Calculated properties

F₄LiO₃PV [No. 1]; r²SCAN+U; crystal density 2.58 g/cm3; ΔE vs. competing phases 48 meV atom⁻¹
NaPd2AlO6 [Cmcm]; r²SCAN+rVV10; B0 72 GPa